Calculated properties

| Formula | Space group | System | Functional | Remark | Result | experiment |
|---|---|---|---|---|---|---|
| tetragonal WTaMnO6 | P4_2nm | - | r²SCAN+U and HSE06 | - | peak electromechanical coupling k² of the shear thickness mode 0.2 %; maximum e31,f 0.59 C/m2; maximum piezoelectric energy-harvesting figure of merit (FOM) 1.5 GPa | - |
| hexagonal WSe2 | P-6m2 | T/K = 600 | r²SCAN+rVV10 | - | third-order anharmonic force in classically sampled thermal configurations as a percent of the harmonic force 18; percent of heat-carrying phonon scattering due to four-phonon processes 5; tunnelling contribution as a percentage of thermal conductivity 0.00 | - |
| orthorhombic Er2B2O5Cl2 | Pbam | - | r2SCAN | - | highest phonon frequency ω_max 1490 cm^-1; average phonon frequency ⟨ω⟩ 446 cm^-1; Debye temperature from the mean phonon frequency 856 K; max. phononic bandgap width 143 cm^-1; ZPVE 83.0 meV atom⁻¹; specific isochoric heat capacity cv at T = 298 K 0.379 J/g·K | - |
| rhombohedral GeAs2Te4 | R-3m | inner-shell 3d electrons of Te atoms, reference: NiTe2, in space group 164 | r2SCAN | - | binding energy with respect to the top of the valence band 572.62 eV; core-level shift 0.00 eV; initial-state contribution to the binding energy shift -0.20 eV; screening correction to the initial-state core-level shift 0.20 eV | - |
| trigonal CoZnCaF6 | P-31c | T/K = 300 | r²SCAN+U | - | frequency ω at which the normalized cumulative κL reaches 50% 60 cm^-1; frequency ω at which the normalized cumulative κL reaches 90% 183 cm^-1 | - |
| hexagonal SnPtY | P-62m | - | r2SCAN | - | Y-projected mean phonon frequency 138 cm^-1; Pt-projected mean phonon frequency 92 cm^-1; Sn-projected mean phonon frequency 134 cm^-1 | - |
| Na4TiO4 | P-1 | - | r2SCAN | - | volume per atom 13.9 Å3/atom | - |
| hcp Zn | P63/mmc | - | r2SCAN | - | EPC constant λ 0.46; percentage of the electron-phonon coupling constant λ from the three lowest branches 71 %; superconducting transition temperature 0.48 K; anisotropic superconducting transition temperature 0.65 K; critical temperature Tc estimated with McMillan's equation 0.56 K; Tc (Allen-Dynes) 0.57 K | electron–phonon coupling constant = 0.38 (hcp), superconducting temperature = 0.85 K (zero field) |
| monoclinic PaY2Cs2Se6 | C2/m | T/K = 600 | r²SCAN+rVV10 | - | median MFP of heat-carrying phonons 7.5 nm; median vg (heat carriers) 1.7 km s⁻¹; median τ of heat-carrying phonons 4.7 ps | - |
| orthorhombic Ti3SiO | Cmcm | - | r2SCAN | - | rate of change of the top mode's frequency with pressure 5.7 cm-1/GPa; Grueneisen coefficient of the highest-lying vibrational mode 1.98; minimum of −∂ln ωi/∂ln V over modes with ωi ≥ 50 cm-1 0.72; modulus of volume elasticity 179 GPa | - |
| γ-YH3 | P-3c1 | - | r2SCAN | has imaginary modes; without LO-TO splitting | highest-frequency Γ mode without LO–TO splitting 1379 cm^-1 | - |
| cubic FeBa2SbO6 | Fm-3m | - | r²SCAN+U | - | mean onsite force constant of the barium atoms 130 N/m; mean onsite force constant of the iron atoms 182 N/m; mean onsite force constant of the antimony atoms 524 N/m; mean onsite force constant of the oxygen atoms 160 N/m | - |
| orthorhombic ordered HgSe0.75S0.25 | Pmn2_1 | conduction electrons | r²SCAN+SOC | The undoped crystal's own electrons and holes change the coefficient by 10 μV/K or more up to 10¹⁸ per cm³ at 300 K, up to 10¹⁹ at 600 K and up to 10¹⁹ at 900 K, and the second set's often at heavier doping and lower temperature too. Those values hang on the gap, and on giving electrons and holes the same relaxation time. r2SCAN usually makes a gap too narrow. HSE06 gives these bands a gap of 0.01 eV | thermopower S with 1e+18 carriers/cm³ at 300 K -89 μV/K; thermopower S with 1e+19 carriers/cm³ at 300 K -61 μV/K | - |
| CeH2CP2O6 | C2/m | at 300 K | r²SCAN+U | - | κph 4.3 W/m·K; lattice thermal conductivity without isotope scattering 4.3 W/m·K; lattice thermal conductivity at a grain size of 100 nm 3.0 W/m·K; thermal diffusivity of the lattice 2.2 mm²/s; volumetric heat capacity at constant volume 2.01 MJ/(m³ K); heat-capacity-weighted phonon–phonon linewidth in per cent of frequency 2.3 | - |
| MgTiIr2 | Fm-3m | - | r2SCAN | - | vibrational Helmholtz free energy at 50 K 40 meV atom⁻¹; vibrational Helmholtz free energy at 100 K 37 meV atom⁻¹; vibrational Helmholtz free energy at 200 K 23 meV atom⁻¹; vibrational Helmholtz free energy at 298 K -2 meV atom⁻¹; vibrational Helmholtz free energy at 600 K -118 meV atom⁻¹; vibrational Helmholtz free energy at 1000 K -331 meV atom⁻¹ | - |
| LaCu2O4 | I41/a | - | r²SCAN and HSE06 | - | high-frequency dielectric constant 5.83; ionic contribution to the dielectric constant 6.99; refr. index 2.41; optical birefringence 0.371; reflectance in the transparent region below the gap 0.172; electronic polarizability 12.4 Å³ per formula unit | - |
| Sr2Pd3O8 | R-3m | electrons | r²SCAN+SOC | The undoped crystal's own electrons and holes change the coefficient by 10 μV/K or more up to 10¹⁸ per cm³ at 600 K and up to 10¹⁹ at 900 K, and the second set's often at heavier doping and lower temperature too. Those values hang on the gap, and on giving electrons and holes the same relaxation time. r2SCAN usually makes a gap too narrow. HSE06 gives these bands a gap of 2.35 eV | thermopower S with 1e+18 carriers/cm³ at 600 K -684 μV/K; thermopower S with 1e+19 carriers/cm³ at 600 K -568 μV/K; thermopower S with 1e+20 carriers/cm³ at 600 K -371 μV/K; thermopower S with 1e+21 carriers/cm³ at 600 K -170 μV/K | - |
| monoclinic BaB2F8 | C2/m | - | r2SCAN | - | mean onsite force constant of the barium atoms 85 N/m; mean onsite force constant of the boron atoms 594 N/m; mean onsite force constant of the fluorine atoms 221 N/m | - |
| GaPO3Se | P1 | - | r2SCAN | signs depend on the cell's orientation | SHG coefficient d22 -0.29 pm/V; SHG coefficient d32 0.24 pm/V; SHG coefficient d31 -0.24 pm/V; SHG coefficient d23 0.22 pm/V | - |
| defect chalcopyrite Al2ZnSe4 | - | valence-band holes | r²SCAN+SOC | - | thermopower S with 1e+18 carriers/cm³ at 300 K 599 μV/K; thermopower S with 1e+19 carriers/cm³ at 300 K 402 μV/K; thermopower S with 1e+20 carriers/cm³ at 300 K 218 μV/K; thermopower S with 1e+21 carriers/cm³ at 300 K 97 μV/K | - |
| monoclinic ScCuAs2O7 | C2 | valence-band holes | r²SCAN+SOC | The undoped crystal's own electrons and holes change the coefficient by 10 μV/K or more up to 10¹⁹ per cm³ at 600 K and up to 10²⁰ at 900 K, and the second set's often at heavier doping and lower temperature too. Those values, of which some even have their sign reversed, hang on the gap, and on giving electrons and holes the same relaxation time. r2SCAN usually makes a gap too narrow. HSE06 gives these bands a gap of 2.11 eV; The holes are so heavy that they may hop rather than move in bands, which the calculation assumes | thermopower S with 1e+18 carriers/cm³ at 900 K -302 μV/K; thermopower S with 1e+19 carriers/cm³ at 900 K -290 μV/K; thermopower S with 1e+20 carriers/cm³ at 900 K 198 μV/K; thermopower S with 1e+21 carriers/cm³ at 900 K 210 μV/K | - |
| Ba4Nb2WO12 | R3m | holes | HSE06+SOC | The holes are so heavy that they may hop rather than move in bands, which the calculation assumes | thermopower S with 1e+18 carriers/cm³ at 600 K 833 μV/K; thermopower S with 1e+19 carriers/cm³ at 600 K 635 μV/K; thermopower S with 1e+20 carriers/cm³ at 600 K 436 μV/K; thermopower S with 1e+21 carriers/cm³ at 600 K 236 μV/K | - |
| ZnBeSe2 | Pna21 | - | r2SCAN | - | Zn-projected mean phonon frequency 151 cm^-1; Be-projected mean phonon frequency 458 cm^-1; Se-projected mean phonon frequency 166 cm^-1 | - |
| β-BaP2O6 | - | valence-band holes | HSE06+SOC | The holes are so heavy that they may hop rather than move in bands, which the calculation assumes | thermopower S with 1e+18 carriers/cm³ at 900 K 812 μV/K; thermopower S with 1e+19 carriers/cm³ at 900 K 614 μV/K; thermopower S with 1e+20 carriers/cm³ at 900 K 415 μV/K; thermopower S with 1e+21 carriers/cm³ at 900 K 214 μV/K | - |
| rhombohedral Sc4Ba3O9 | R-3 | - | r2SCAN | - | Fröhlich α (holes) 3.79; binding energy of the hole polaron 238 meV; m* (hole polaron) 3.8 m_0; average ħω_LO 60 meV | - |
| wurtzite InP | - | - | r²SCAN and r²SCAN+rVV10 | signs depend on the cell's orientation | clamped-ion electro-optic coefficient r33 -3.49 pm/V; clamped-ion electro-optic coefficient r13 1.28 pm/V; clamped-ion electro-optic coefficient r51 1.24 pm/V | - |
| tetragonal In3Y6O2 | I4/mmm | - | r2SCAN | - | Tc (μ* = 0.10) 0.00 K; Tc (μ* = 0.16) 0.00 K | - |
| monoclinic HfLaF7 | P2_1 | - | r2SCAN | - | position of the strongest Raman peak 632 cm^-1; percentage contribution of the strongest mode to the total integrated Raman intensity 21; Raman efficiency dS/dΩ of the most intense line 11 ×10⁻⁹ per cm per sr; total Raman scattering efficiency S 52 ×10⁻⁹ per cm per sr; isotropic average of the electronic dielectric tensor 2.19 | - |
| orthorhombic ZnBa2Se3 | Pnma | - | r²SCAN+rVV10 | - | volume per atom 29.5 Å3/atom | - |
| TaMoN | P4/nmm | at 300 K | r2SCAN | - | frequency ω at which the normalized cumulative κL reaches 50% 119 cm^-1; frequency ω at which the normalized cumulative κL reaches 90% 201 cm^-1 | - |
| lead-tin yellow type I (SnPb2O4) | P4_2/mbc | - | r2SCAN | - | Pb-projected mean phonon frequency 92 cm^-1; Sn-projected mean phonon frequency 204 cm^-1; O-projected mean phonon frequency 401 cm^-1 | - |
| hexagonal Rh3Zr5 | P6_3/mcm | - | r2SCAN | - | electrical resistivity along the a axis at 300 K 290 uOhm cm; c-axis resistivity at 300 K 98 uOhm cm | - |